First-principles data

Task: estimate the DFT-PBE result for tetragonal InBSb₂ (P-4m2, tetragonal) (+2% (001) biaxial strain, out-of-plane dimension fixed).
Answer: lowest zone-centre optic mode frequency (negative when imaginary) 49.70 1/cm